## Co2Pd9Au (space group P4/mmm), Ni substituting for Co, 1 in 8
DFT (PBEsol) results
lattice constant a: 3.841 Å
c: 11.55 Å
average distance from the impurity site to the 12 nearest atoms: 2.695 Å
change in cell volume per atom: -0.058 %

## Hf1 Se4 Te1 (space group P2/m), free-standing 2D crystal, 2 layers thick
r²SCAN+D3(BJ) results
calculated energy band gap: 1.17 eV

## Mo4 Ta1 W2 (space group I4mm), (110) surface plane, 6.7 Å thick film
DFT (PBEsol) results
γ_surf: 3.36 J/m2

## C1 Mg2 Sc6 (space group Fm3̄m), B on the C site, 1 out of 4
TM results
remark: doubtful: it includes the strain energy of another functional's geometry
substitutional energy: 1.16 eV

## Mo4 S10 W1 (space group Cm), free-standing 2D crystal, 2 layers thick
HSE12 results
electron band mass: 0.35 mₑ

## CdZn3Te4 (space group P1), Ga substituting for Cd, 1 in 4
DFT (LDA) results
remark: doubtful: it includes the strain energy of another functional's geometry
substitutional energy: 0.66 eV

## ScRh3C (space group Pm-3m), neutral B interstitial, 35-atom cell
DFT (PBEsol) results
calculated HOMO-LUMO gap: 0.000 eV

## Ag3 Ba3 Ca1 Pd3 Sr2 (space group C2)
hybrid DFT (HSE06) results
mean atomic volume: 31.4 Å³ per atom

## Rb2OsF2Cl4 (space group C2/m), neutral Cl vacancy, 36-atom cell
DFT (PBEsol) results
net μ_spin per cell: 7 μ_B
maximum site-projected spin moment: 1.005 μ_B

## AuCuGa2O4 (space group P-6m2), (11-20) surface, 4.5 Å film
r²SCAN+D4 results
γ_surf: 1.40 J/m2

## N3 Ti2 Zr2 (space group C2/m)
DFT (PBEsol) results
softest optical mode frequency at q = 0 (negative if unstable): 169.7 1/cm

## Ga2 N1 P1 (space group Cm), neutral vacant N site (site 2 of 3), vs. pure elements, 24 atoms/cell
BEEF-vdW results
remark: doubtful: it includes the strain energy of another functional's geometry
E_f: 1.88 eV

## akimotoite (MgSiO₃), Re on the Mg site, 1 out of 14
AK13 results
remark: doubtful: differences from other cells or methods may come from unequal k-meshes, smearings or other settings
maximum site-projected spin moment: 0.911 μ_B

## Al3 Ga2 Zr1 (space group C2/c), (001) surface plane, 15.6 Å thick film
r²SCAN+SOC results
γ_surf: 0.79 J/m2

## Cu1 Ge1 Sc1 (space group P31m), Si on the Ge site (next to 3 Cu and 6 Sc), 1 out of 9
HSE12s results
N(E) within ~0.4 eV of EF: 0.124 states/eV per atom

## Ag1 Br1 Cl3 Cu1 (space group P1)
r²SCAN+D3(BJ) results
E_f: -0.58 eV/atom

## Ca1 Ir2 Ti2 (space group I4/mmm), neutral vacant Ca site, vs. pure elements, 25 atoms/cell
DFT (r2SCAN) results
E_f: 3.47 eV

## Co2 Ge3 Mo1 Ti3 (space group Amm2)
SevenNet-0 (machine-learned potential) results
bulk elastic modulus: 158 GPa

## Co1 Cr1 O4 (space group Cmcm), (110) surface plane, 8.9 Å thick film
HSE12s results
calculated energy band gap: 2.75 eV

## V3W3Mo (space group P-1), Re substituting for Mo, 1 in 4
DFT (r2SCAN) results
N(E) within ~0.4 eV of EF: 0.681 states/eV per atom

## tetragonal Rh₂CoSb, Ni on the Co site, 1 out of 8
PBEsol+DMFT results
largest paramagnetic-state d-shell local moment at long times: 1.727 μ_B
maximum short-time (τ = 0) d-shell moment: 1.912 μ_B

## V2MoSe6 (space group C2/m), sheet, 2 layers
rVV10 results
cleavage energy Ecl: 0.49 J/m2

## In1 Mg5 (space group Cmmm), neutral vacant Mg site (site 3 of 3), supercell of 36 atoms, under indium-rich conditions
SCAN results
remark: doubtful: it includes the strain energy of another functional's geometry
E_f: 0.73 eV

## Al2 Hf3 O12 Sr3 (space group R3), neutral O interstitial, simulation box of 40 atoms
hybrid DFT (HSE06) results
remark: doubtful: the cells may differ in a second way, such as a distortion that only some of them made, so their differences needn't come from the stated change
calculated maximum bandgap in the neighbourhood of the Fermi energy: 5.549 eV
calculated HOMO-LUMO gap: 5.549 eV

## As1 Ba1 P1 Sb1 (space group Cm)
hybrid DFT (HSE06) results
ΔE_mix vs. C2/m BaAs₂P and C2/m BaSb₂P: 13.78 meV atom⁻¹

## Ag4 O4 S1 Te1 (space group P2₁3), As on the O site (site 2 of 2), 1 out of 16
DFT (PBEsol) results
substitutional energy: 3.30 eV

## NbBC (space group P-6m2)
PET-OMAD-S (machine-learned potential) results
bulk elastic modulus: 288 GPa

## Ga3 Rh1 Sc2 (space group P6₃/mmc), Cd on the Ga site, 1 out of 18
SG4 results
remark: doubtful: the average over energy may be far from the value at the Fermi level itself, and can even change the other way
N(E) within ~0.4 eV of EF: 0.605 states/eV per atom

## H1 K1 Sn1 (space group Ama2), (100) surface plane, 14.0 Å thick film
DFT (r2SCAN) results
γ_surf: 0.48 J/m2

## LaCoNiP2 (space group I-4m2), (100) surface, 7.6 Å film
DFT (r2SCAN) results
total magnetic moment per atom: 0.14 μB per atom

## Ge3 Si2 Sn3 (space group Pmm2), Pb on the Sn site (next to 4 Si), 1 out of 12
hybrid DFT (HSE06) results
calculated HOMO-LUMO gap: 0.148 eV

## Sr4Au2N (space group I4/mmm)
MACE-MPA-0 (machine-learned potential) results
mean atomic volume: 30.2 Å³ per atom